Relaxed structures from a DFT study of a Si vacancy near the interface of Al2O3 on Si(001)

They can include metastable forms and reference structures, such as a clean host or a free molecule. Learned potentials proposed many of the starting structures, and made any amorphous part.

A periodic cell (Al54H4O93Si103, charge -2), relaxed in r2SCAN:
254
Lattice="10.8885 0 0 0 10.8885 0 0.0498 0.3116 31.9149" pbc="T T T"
O 4.186 7.176 0.069
Si 6.117 10.528 0.386
Si 0.148 5.304 0.55
Si 5.215 5.991 0.543
Si 10.8 0.484 0.617
Si 2.631 3.304 0.607
Si 3.16 8.33 0.623
Si 7.857 8.871 0.606
Si 6.944 1.811 1.064
Si 1.433 7.041 1.701
Si 9.495 3.991 1.782
Si 6.953 7.053 1.796
Si 1.521 1.644 1.884
Si 4.417 9.784 1.921
Si 9.591 9.818 1.858
Si 4.112 4.489 1.953
Si 5.662 2.973 2.88
Si 8.25 0.498 2.993
Si 8.415 5.665 3.067
Si 0.125 8.418 3.11
Si 2.973 0.286 3.152
Si 0.124 2.991 3.254
Si 2.748 5.813 3.272
Si 5.665 8.386 3.293
Si 4.332 1.683 4.446
Si 6.96 4.333 4.389
Si 9.649 1.604 4.545
Si 9.659 7.072 4.505
Si 1.526 9.791 4.46
Si 7.022 9.894 4.48
Si 1.473 4.358 4.594
Si 4.21 7.088 4.597
Si 5.597 5.658 5.839
Si 0.144 0.232 5.856
Si 5.61 0.288 5.868
Si 2.916 2.993 5.855
Si 8.281 2.997 5.857
Si 0.109 5.724 5.921
Si 2.847 8.458 5.908
Si 8.334 8.478 5.858
Si 1.515 1.611 7.209
Si 4.246 4.334 7.247
Si 6.945 7.071 7.197
Si 4.222 9.813 7.246
Si 6.953 1.633 7.265
Si 9.632 4.346 7.256
Si 1.496 7.075 7.273
Si 9.698 9.781 7.26
Si 2.84 0.25 8.617
Si 8.324 0.251 8.616
Si 0.124 2.957 8.592
Si 5.574 2.979 8.627
Si 2.873 5.688 8.609
Si 8.282 5.713 8.612
Si 0.135 8.424 8.639
Si 5.574 8.411 8.594
Si 4.202 1.605 9.969
Si 9.662 1.603 10.016
Si 1.489 4.319 9.957
Si 6.933 4.338 9.992
Si 4.226 7.041 9.995
Si 9.647 7.071 9.983
Si 1.481 9.774 10.018
Si 6.953 9.76 9.968
Si 5.593 0.255 11.305
Si 2.82 2.931 11.333
Si 0.116 5.688 11.307
Si 0.105 0.222 11.413
Si 8.255 2.95 11.372
Si 5.606 5.694 11.384
Si 2.837 8.381 11.358
Si 8.284 8.399 11.381
Si 4.256 9.765 12.632
Si 4.234 4.255 12.656
Si 9.613 4.365 12.665
Si 1.453 7.006 12.724
Si 1.472 1.594 12.762
Si 6.897 1.565 12.78
Si 6.971 7.037 12.808
Si 9.593 9.757 12.801
Si 2.919 0.175 14.028
Si 10.895 2.999 14.025
Si 2.876 5.582 13.975
Si 5.512 2.925 14.144
Si 0.053 8.336 14.121
Si 5.585 8.477 14.069
Si 8.2 0.212 14.23
Si 8.33 5.628 14.193
Si 4.21 7.021 15.242
Si 1.493 4.241 15.339
Si 1.51 9.721 15.332
Si 9.543 1.706 15.498
Si 6.901 4.238 15.535
Si 4.142 1.542 15.556
Si 9.652 7.002 15.645
Si 6.814 9.742 15.688
Si 0.51 0.642 16.37
Si 2.181 2.333 16.574
Si 5.743 5.945 16.635
Si 2.721 8.172 16.605
Si 0.554 5.843 16.732
Si 8.021 8.149 16.997
Si 5.612 0.47 17.095
Si 8 2.738 17.069
O 1.61 7.054 17.114
O 6.891 6.968 17.256
O 6.987 1.406 17.521
H 0.193 0.343 17.799
H 4.971 5.394 17.767
O 3.605 8.719 17.829
O 2.131 2.378 18.241
O 0.448 5.073 18.175
O 8.555 8.769 18.38
O 8.354 3.32 18.512
O 5.19 0.394 18.733
Al 1.57 0.843 19.285
Al 0.958 3.627 19.274
O 1.425 10.021 19.307
Al 7.009 0.854 19.437
Al 3.715 8.217 19.479
O 8.763 0.564 19.627
O 0.302 2.023 19.724
O 2.387 4.643 19.705
O 5.405 7.542 19.67
Al 1.097 6.038 19.786
O 5.279 4.681 19.857
O 7.875 5.535 19.917
O 2.209 7.456 20.009
Al 8.623 9.572 19.956
Al 6.208 6.066 20.138
O 10.648 7.205 20.128
Al 7.692 3.705 20.207
O 6.579 2.276 20.331
O 6.89 10.103 20.296
Al 4.395 0.209 20.436
Al 0.815 8.768 20.397
O 2.841 1.039 20.524
O 0.066 4.704 20.514
Al 9.813 1.511 20.685
Al 3.812 4.382 20.661
O 4.259 9.393 20.681
Al 9.122 6.518 20.771
O 10.122 9.588 20.856
Al 5.992 8.691 20.977
O 8.053 8.027 21.113
O 9.08 3.046 21.235
O 4.08 2.969 21.693
O 5.243 0.681 21.92
O 6.103 6.516 21.872
O 10.544 0.845 22.115
Al 2.65 1.933 22.065
Al 5.821 2.458 22.122
O 6.922 3.989 22.095
O 3.385 5.46 22.083
O 1.449 3.241 22.225
Al 10.5 4.302 22.18
O 1.317 9.149 22.166
O 9.074 5.59 22.309
Al 10.548 9.939 22.587
O 6.169 9.076 22.743
Al 4.65 6.393 22.836
O 7.358 1.601 22.932
Al 8.146 8.355 22.931
Al 6.642 10.872 22.936
Al 8.317 3.053 23.039
Al 2.158 4.621 23.062
O 0.697 5.566 23.083
Al 7.201 5.494 23.172
O 9.939 8.211 23.232
O 3.942 7.886 23.285
O 8.308 10.13 23.279
O 2.011 0.945 23.356
Al 2.375 8.664 23.449
O 10.065 3.069 23.529
Al 0.26 1.605 23.696
O 5.311 2.689 24.027
Al 10.832 6.89 24.015
O 7.602 7.086 24.041
O 5.457 5.478 24.065
Al 4.923 9.131 24.295
O 10.623 10.742 24.31
O 7.922 4.261 24.371
O 2.948 3.978 24.471
O 5.74 10.757 24.531
O 1.411 7.756 24.631
O 3.18 9.763 24.608
Al 4.704 4.13 24.815
Al 8.986 10.489 24.913
Al 2.145 0.346 25.11
Al 5.083 1.36 25.132
O 0.969 1.894 25.431
O 10.187 6.028 25.409
O 3.433 1.453 25.62
Al 8.795 4.975 25.684
Al 7.287 7.605 25.738
O 5.577 8.178 25.672
O 8.372 9.066 25.779
Al 2.249 3.035 25.945
O 8.52 0.778 26.129
Al 1.843 8.266 26.311
O 1.372 10.067 26.431
O 1.733 4.801 26.531
O 7.631 6 26.519
O 5.824 1.97 26.633
O 4.452 4.325 26.583
O 9.761 4.156 26.949
O 3.313 7.269 26.868
Al 0.213 5.574 27.009
Al 7.315 1.323 27.246
Al 3.208 5.51 27.229
O 0.612 7.384 27.224
Al 5.021 7.959 27.439
Al 8.121 9.575 27.5
O 2.813 2.736 27.653
O 7.125 8.137 27.716
Al 0.342 10.796 27.748
Al 4.667 2.787 27.77
O 9.853 9.629 28
Al 9.557 2.888 28.124
O 6.965 10.765 28.162
O 5.536 6.429 28.34
Al 7.469 6.438 28.273
O 4.558 9.335 28.321
O 10.517 1.429 28.41
O 7.86 2.501 28.413
Al 10.536 8.02 28.571
O 9.246 6.846 28.687
O 0.443 5.283 28.837
O 4.378 1.263 28.866
Al 2.632 1.555 28.93
O 1.772 10.917 28.854
O 5.517 3.67 29.093
O 3.189 5.179 29.056
Al 5.345 10.642 29.081
O 7.832 5.064 29.438
Al 4.925 5.289 29.518
Al 9.659 5.35 29.716
Al 7.156 3.456 29.844
O 9.866 3.495 29.752
Al 1.687 4.47 29.763
O 0.638 8.507 29.839
O 1.598 2.662 29.929
Al 10.803 2.004 30.254
Al 1.479 9.885 30.3
O 5.75 10.697 30.752
O 0.514 11.188 31.025
O 5.568 5.516 31.084
H 8.326 8.801 31.135
O 10.218 6.066 31.199
O 2.801 9.599 31.318
H 3.539 3.077 31.427
O 7.146 2.838 31.491
O 1.572 4.681 31.643
O 10.007 2.009 31.854

A periodic cell (Al54H4O93Si103, charge -2), relaxed in r2SCAN:
254
Lattice="10.8885 0 0 0 10.8885 0 0.0498 0.3116 31.9149" pbc="T T T"
O 4.141 7.16 0.086
Si 6.142 10.627 0.409
Si 5.182 5.976 0.539
Si 0.125 5.199 0.551
Si 7.821 8.887 0.625
Si 10.782 0.467 0.658
Si 2.586 3.266 0.664
Si 3.123 8.311 0.66
Si 7.075 1.926 1.099
Si 1.379 6.997 1.72
Si 9.401 3.947 1.813
Si 6.915 7.049 1.796
Si 1.521 1.587 1.93
Si 4.415 9.793 1.915
Si 9.563 9.802 1.893
Si 4.113 4.449 1.96
Si 5.671 2.962 2.905
Si 8.228 0.475 3.044
Si 8.347 5.641 3.09
Si 0.106 8.395 3.129
Si 2.96 0.241 3.193
Si 0.077 2.94 3.258
Si 2.735 5.786 3.268
Si 5.637 8.38 3.299
Si 6.922 4.318 4.435
Si 4.321 1.665 4.456
Si 9.634 7.042 4.51
Si 1.505 9.758 4.491
Si 7.003 9.865 4.505
Si 9.627 1.573 4.588
Si 1.443 4.332 4.58
Si 4.183 7.071 4.602
Si 0.131 0.207 5.884
Si 5.591 0.269 5.884
Si 2.886 2.968 5.854
Si 8.261 2.981 5.882
Si 5.562 5.648 5.864
Si 0.089 5.697 5.923
Si 2.826 8.429 5.929
Si 8.309 8.443 5.872
Si 1.499 1.592 7.227
Si 6.921 7.049 7.219
Si 6.931 1.614 7.282
Si 4.208 4.316 7.255
Si 9.617 4.328 7.272
Si 1.472 7.048 7.285
Si 4.202 9.794 7.26
Si 9.674 9.753 7.272
Si 2.824 0.232 8.632
Si 8.305 0.23 8.627
Si 0.108 2.941 8.606
Si 5.547 2.964 8.633
Si 2.846 5.667 8.624
Si 8.264 5.694 8.625
Si 5.555 8.396 8.609
Si 0.115 8.402 8.65
Si 4.184 1.591 9.98
Si 9.644 1.585 10.023
Si 1.467 4.302 9.974
Si 6.912 4.32 9.998
Si 4.205 7.024 10.003
Si 9.627 7.055 9.995
Si 6.934 9.745 9.981
Si 1.462 9.757 10.025
Si 5.577 0.244 11.315
Si 2.803 2.917 11.343
Si 0.097 5.676 11.319
Si 0.089 0.208 11.421
Si 8.237 2.934 11.376
Si 5.59 5.681 11.39
Si 2.82 8.367 11.366
Si 8.267 8.386 11.391
Si 4.238 9.753 12.637
Si 4.219 4.244 12.661
Si 9.593 4.352 12.671
Si 1.436 6.996 12.732
Si 1.456 1.581 12.77
Si 6.883 1.553 12.789
Si 6.955 7.025 12.814
Si 9.577 9.745 12.808
Si 2.904 0.164 14.033
Si 10.881 2.99 14.029
Si 2.865 5.575 13.978
Si 5.499 2.917 14.146
Si 0.039 8.329 14.128
Si 5.571 8.47 14.072
Si 8.189 0.203 14.238
Si 8.316 5.619 14.198
Si 4.197 7.016 15.244
Si 1.482 4.238 15.338
Si 1.494 9.715 15.339
Si 9.533 1.7 15.504
Si 6.883 4.233 15.536
Si 4.133 1.533 15.554
Si 9.638 6.995 15.65
Si 6.803 9.733 15.692
Si 0.503 0.642 16.378
Si 2.178 2.333 16.569
Si 5.731 5.942 16.636
Si 2.711 8.17 16.606
Si 0.546 5.843 16.73
Si 8.009 8.142 17.004
Si 5.604 0.463 17.091
Si 7.989 2.739 17.061
O 1.603 7.051 17.131
O 6.88 6.96 17.272
O 6.98 1.402 17.524
H 0.194 0.352 17.811
H 4.95 5.396 17.765
O 3.6 8.725 17.825
O 2.143 2.386 18.239
O 0.443 5.075 18.176
O 8.547 8.767 18.387
O 8.339 3.326 18.506
O 5.186 0.392 18.735
Al 1.573 0.855 19.273
Al 0.974 3.637 19.26
O 1.438 10.031 19.307
Al 7.009 0.862 19.425
Al 3.715 8.232 19.474
O 8.766 0.576 19.627
O 0.306 2.039 19.71
O 2.403 4.657 19.688
O 5.408 7.564 19.663
O 5.309 4.691 19.847
Al 1.104 6.05 19.769
O 7.884 5.555 19.907
O 2.214 7.467 20.013
Al 8.629 9.588 19.952
Al 6.219 6.092 20.116
O 10.655 7.218 20.12
Al 7.677 3.722 20.188
O 6.576 2.282 20.323
O 6.894 10.118 20.301
Al 4.395 0.213 20.426
Al 0.824 8.78 20.392
O 2.843 1.048 20.52
O 0.094 4.712 20.516
Al 3.832 4.402 20.636
Al 9.82 1.533 20.672
O 4.258 9.399 20.689
Al 9.124 6.542 20.755
O 10.131 9.605 20.855
Al 5.994 8.707 20.977
O 8.061 8.046 21.111
O 9.075 3.065 21.22
O 4.087 2.992 21.673
O 5.236 0.691 21.915
O 6.103 6.537 21.859
O 10.58 0.876 22.097
Al 2.675 1.942 22.056
Al 5.823 2.463 22.094
O 6.915 4.003 22.079
O 3.392 5.481 22.061
O 1.448 3.227 22.242
Al 10.487 4.329 22.168
O 1.336 9.18 22.161
O 9.075 5.612 22.292
Al 10.574 9.973 22.576
O 6.175 9.095 22.746
Al 4.65 6.418 22.823
O 7.355 1.618 22.92
Al 8.163 8.381 22.921
Al 6.641 10.89 22.935
Al 8.315 3.066 23.015
Al 2.158 4.637 23.025
Al 7.207 5.513 23.146
O 0.701 5.586 23.07
O 9.954 8.242 23.229
O 3.949 7.909 23.304
O 8.313 10.155 23.284
O 2.069 0.969 23.377
O 10.06 3.096 23.515
Al 2.389 8.709 23.452
Al 0.297 1.66 23.665
O 5.282 2.669 24.004
Al 10.849 6.918 24
O 7.618 7.101 24.015
O 5.455 5.495 24.053
O 7.915 4.274 24.342
Al 4.942 9.146 24.302
O 10.653 10.78 24.295
O 2.949 4.007 24.437
O 5.729 10.781 24.532
O 1.419 7.79 24.621
O 3.192 9.793 24.641
Al 4.705 4.126 24.76
Al 9.021 10.499 24.905
Al 2.146 0.396 25.133
Al 5.068 1.373 25.145
O 0.996 1.963 25.405
O 10.201 6.044 25.391
Al 8.816 4.959 25.649
O 3.43 1.518 25.745
Al 7.331 7.607 25.714
O 5.636 8.213 25.671
O 8.411 9.069 25.775
Al 2.269 3.1 25.93
O 8.548 0.777 26.122
Al 1.877 8.313 26.29
O 1.377 10.108 26.43
O 4.419 4.257 26.533
O 1.792 4.859 26.516
O 7.655 5.996 26.477
O 5.847 1.979 26.618
O 3.375 7.343 26.799
O 9.774 4.109 26.881
Al 0.218 5.603 26.968
Al 3.312 5.604 27.139
Al 7.33 1.316 27.224
O 0.681 7.396 27.224
Al 5.092 7.987 27.435
Al 8.148 9.57 27.497
O 7.177 8.119 27.732
O 2.667 2.848 27.799
Al 4.68 2.786 27.755
Al 0.343 10.773 27.771
O 9.87 9.601 28.007
Al 9.566 2.858 28.085
O 6.985 10.759 28.146
Al 7.525 6.404 28.235
O 5.552 6.402 28.254
O 10.548 1.418 28.383
O 7.865 2.493 28.382
O 4.614 9.328 28.359
O 9.34 6.752 28.588
Al 10.565 7.994 28.565
O 0.469 5.119 28.721
O 4.355 1.247 28.765
O 3.247 5.2 28.922
O 1.766 10.833 28.884
Al 2.625 1.454 28.971
O 5.527 3.664 29.068
Al 1.846 4.11 29.07
Al 5.384 10.656 29.095
O 7.859 5.057 29.402
Al 4.947 5.299 29.482
O 9.837 3.437 29.73
Al 9.729 5.279 29.689
Al 7.184 3.455 29.825
O 0.599 8.46 29.882
O 1.602 2.571 29.967
Al 10.785 2.001 30.303
Al 1.418 9.842 30.36
O 5.757 10.835 30.76
O 5.559 5.558 31.046
O 0.442 11.163 31.034
O 10.236 5.989 31.173
H 8.3 8.821 31.151
O 2.758 9.592 31.357
O 7.174 2.875 31.468
H 3.483 3.039 31.47
O 10.018 2.026 31.908
O 1.475 4.573 31.891

A periodic cell (Al54H4O93Si103, charge -2), relaxed in r2SCAN:
254
Lattice="10.8885 0 0 0 10.8885 0 0.0498 0.3116 31.9149" pbc="T T T"
O 4.201 7.327 0.177
Si 7.976 9.098 0.403
Si 0.241 5.35 0.521
Si 5.219 6.09 0.549
Si 10.793 0.584 0.678
Si 2.619 3.326 0.685
Si 3.255 8.545 0.733
Si 1.47 7.153 1.73
Si 6.941 7.27 1.716
Si 9.515 4.207 1.793
Si 6.186 0.934 1.871
Si 9.572 9.874 1.89
Si 1.514 1.677 1.974
Si 4.14 4.512 1.972
Si 4.474 10.046 2.163
Si 5.46 2.916 3.112
Si 8.325 5.777 3.059
Si 8.086 0.244 3.224
Si 0.073 8.434 3.156
Si 0.013 3.025 3.254
Si 2.703 5.803 3.282
Si 2.832 0.31 3.354
Si 5.61 8.405 3.352
Si 6.902 4.354 4.405
Si 9.515 1.631 4.55
Si 1.395 4.351 4.615
Si 4.138 7.082 4.621
Si 9.579 7.097 4.554
Si 1.403 9.786 4.573
Si 4.153 1.699 4.677
Si 6.923 9.755 4.725
Si 10.895 0.254 5.905
Si 8.2 3.025 5.899
Si 0.041 5.729 5.94
Si 5.518 5.651 5.872
Si 5.516 0.278 5.992
Si 2.766 3.03 6.005
Si 8.29 8.41 6.028
Si 2.78 8.45 5.959
Si 1.382 1.607 7.292
Si 6.885 1.651 7.325
Si 9.572 4.349 7.296
Si 4.17 4.357 7.319
Si 6.862 7.014 7.289
Si 1.426 7.068 7.314
Si 4.133 9.793 7.331
Si 9.621 9.798 7.352
Si 2.744 0.244 8.671
Si 8.247 0.268 8.686
Si 0.028 2.962 8.666
Si 5.502 2.988 8.681
Si 2.8 5.701 8.671
Si 8.217 5.68 8.679
Si 0.08 8.427 8.689
Si 5.503 8.393 8.658
Si 4.128 1.602 10.001
Si 1.419 4.319 10.005
Si 9.584 7.068 10.018
Si 6.883 9.757 10.014
Si 9.584 1.606 10.087
Si 6.873 4.317 10.054
Si 4.157 7.037 10.058
Si 1.416 9.765 10.079
Si 5.523 0.256 11.338
Si 0.053 5.692 11.348
Si 2.756 2.927 11.367
Si 8.189 2.943 11.439
Si 5.55 5.688 11.427
Si 2.778 8.379 11.413
Si 8.226 8.398 11.415
Si 0.041 0.218 11.461
Si 4.178 4.245 12.682
Si 9.558 4.365 12.705
Si 4.202 9.762 12.667
Si 1.42 1.587 12.796
Si 6.837 1.552 12.82
Si 1.395 7.001 12.765
Si 6.922 7.032 12.839
Si 9.538 9.745 12.838
Si 10.854 3 14.049
Si 2.829 5.577 13.995
Si 2.866 0.164 14.056
Si 5.54 8.477 14.09
Si 5.457 2.92 14.164
Si 8.28 5.628 14.225
Si 10.89 8.331 14.159
Si 8.154 0.203 14.258
Si 4.164 7.021 15.25
Si 1.461 4.234 15.358
Si 1.459 9.716 15.366
Si 9.506 1.704 15.51
Si 6.842 4.236 15.546
Si 4.112 1.522 15.564
Si 9.614 6.984 15.678
Si 6.784 9.722 15.706
Si 0.47 0.645 16.397
Si 2.163 2.32 16.569
Si 5.694 5.948 16.644
Si 2.684 8.168 16.619
Si 0.529 5.832 16.753
Si 7.989 8.132 17.017
Si 5.596 0.451 17.085
Si 7.962 2.744 17.05
O 1.581 7.046 17.155
O 6.855 6.952 17.283
O 6.97 1.396 17.515
H 0.162 0.361 17.83
H 4.898 5.416 17.768
O 3.603 8.719 17.818
O 2.163 2.361 18.239
O 0.446 5.048 18.194
O 8.54 8.756 18.395
O 8.311 3.333 18.491
O 5.194 0.367 18.726
Al 1.595 0.828 19.271
Al 1.03 3.606 19.253
O 1.466 10.004 19.281
Al 7.021 0.856 19.406
Al 3.734 8.224 19.465
O 8.781 0.577 19.612
O 2.467 4.639 19.634
O 5.429 7.565 19.635
O 0.335 2.02 19.711
O 5.382 4.668 19.825
Al 1.143 6.022 19.759
O 7.908 5.571 19.875
Al 8.646 9.603 19.946
O 2.241 7.442 19.998
Al 6.246 6.102 20.078
O 10.679 7.184 20.101
Al 7.644 3.732 20.166
O 6.577 2.263 20.311
O 6.903 10.124 20.297
Al 0.85 8.751 20.363
Al 4.433 11.069 20.412
O 2.883 1.016 20.493
O 0.211 4.661 20.549
Al 3.885 4.386 20.594
Al 9.826 1.55 20.654
Al 9.117 6.585 20.718
O 4.28 9.373 20.694
O 10.165 9.595 20.825
Al 6.022 8.691 20.972
O 8.07 8.064 21.091
O 9.069 3.083 21.177
O 4.128 2.981 21.626
O 6.113 6.54 21.827
O 5.235 0.675 21.92
Al 2.788 1.874 22.049
O 3.405 5.446 22.027
O 10.577 0.879 22.086
Al 5.846 2.441 22.075
O 6.925 3.998 22.062
Al 10.433 4.391 22.145
O 1.376 9.141 22.122
O 9.074 5.642 22.244
O 1.501 3.097 22.332
Al 10.64 9.965 22.543
O 6.22 9.081 22.739
Al 4.657 6.395 22.791
O 7.369 1.607 22.889
Al 8.193 8.381 22.907
Al 6.673 10.874 22.941
Al 8.325 3.054 22.992
Al 2.169 4.594 22.998
O 0.718 5.561 23.048
Al 7.217 5.511 23.125
O 9.986 8.225 23.184
O 2.142 0.877 23.321
O 3.976 7.893 23.275
O 8.364 10.149 23.268
O 10.071 3.14 23.448
Al 2.415 8.693 23.435
Al 0.425 1.784 23.514
O 5.268 2.635 23.966
O 5.478 5.477 24.016
Al 10.89 6.92 23.97
O 7.653 7.09 23.992
O 7.94 4.275 24.314
Al 4.961 9.115 24.296
O 10.809 10.681 24.261
O 2.982 4.017 24.42
O 5.727 10.756 24.511
O 1.453 7.766 24.605
Al 4.737 4.106 24.731
O 3.197 9.739 24.668
Al 9.156 10.445 24.856
Al 2.059 0.347 25.079
Al 4.994 1.327 25.09
O 0.99 1.997 25.287
O 10.229 6.083 25.363
Al 8.872 4.961 25.605
O 5.689 8.177 25.641
O 3.37 1.479 25.701
Al 7.391 7.591 25.695
O 8.484 9.05 25.766
O 8.634 0.801 25.942
Al 2.277 3.079 25.884
Al 1.927 8.299 26.274
O 5.811 1.909 26.544
O 4.47 4.233 26.504
O 1.843 4.854 26.496
O 7.712 5.978 26.462
O 1.393 10.082 26.452
O 9.915 4.12 26.773
O 3.424 7.311 26.773
Al 0.271 5.599 26.931
Al 7.372 1.291 26.992
Al 3.369 5.576 27.118
O 0.733 7.381 27.234
Al 5.135 7.954 27.395
Al 8.2 9.53 27.489
Al 4.707 2.766 27.704
O 7.213 8.099 27.719
O 2.67 2.833 27.759
Al 0.388 10.707 27.806
Al 9.68 2.822 27.908
O 7.95 2.593 27.963
O 9.901 9.561 28.039
O 7.051 10.787 28.024
O 5.6 6.377 28.236
Al 7.56 6.377 28.22
O 4.646 9.339 28.241
O 10.607 1.385 28.317
O 9.367 6.727 28.596
Al 10.62 7.953 28.599
O 4.362 1.25 28.714
O 0.492 5.08 28.697
O 3.315 5.154 28.897
O 1.794 10.826 28.924
Al 2.635 1.454 28.95
O 5.606 3.629 29
Al 1.889 4.1 29.025
Al 5.415 10.671 28.954
O 7.867 5.005 29.391
Al 7.338 3.284 29.515
Al 5.026 5.253 29.469
O 9.771 3.377 29.605
Al 9.752 5.237 29.669
O 1.604 2.58 29.941
O 0.673 8.474 29.89
Al 10.776 2.012 30.269
Al 1.433 9.877 30.419
O 5.767 10.756 30.639
O 7.34 1.97 30.668
O 5.498 5.625 31.06
O 10.325 5.999 31.109
H 8.63 8.75 31.11
O 0.394 11.179 31.058
O 2.795 9.754 31.417
Si 6.83 0.684 31.543
H 3.49 3.04 31.5
O 10.089 2.155 31.895
O 1.552 4.656 31.894
